Computed values

1. Ag2InAsSe4 (Aem2, #39): evGW0@r²SCAN theoretical band-gap energy 1.88 eV
2. In2Si2O7 (Fd-3m), Pt substituting for In, 1 in 8: LDA net spin magnetization integrated over the cell 1 μ_B, highest spin moment of any atom 0.418 μ_B